Computed values

Q: What does DFT-LDA give for ordered In0.8Al0.2P [Imm2, orthorhombic]?
A: The orientationally averaged effective hole mass (harmonic average) is 0.176 mₑ.

Task: estimate the optB88-vdW result for LiVS3 [Cm].
Answer: orientationally averaged effective hole mass (harmonic average) 1.540 mₑ, G_H 8.57 GPa, Hill-averaged Young's modulus 23.18 GPa, Voigt-Reuss-Hill Poisson ratio ν_VRH 0.352 and polycrystalline longitudinal sound velocity 4.000 km s⁻¹